Simulation summary

Formula, Symmetry, Method, Remark, Mixing energy relative to In2Ga3P3Se3 and In2Ga3P3Te3 in the Pmm2 structure [meV per atom]
In2Ga3P3TeSe2, Pmm2, SCAN, doubtful: it includes the strain energy of another functional's geometry, -7.588